Calculated properties

Compound  Case  Functional  Mean Si–Ga distance over 4 neighbors of the defect Si atom in a 64-site cell with one k-point [Å]
zincblende gallium(III) arsenide  selenium–silicon defect pair (Se_As–Si_As), charge 0, Cs symmetry  HSE06 at r2SCAN's lattice  2.372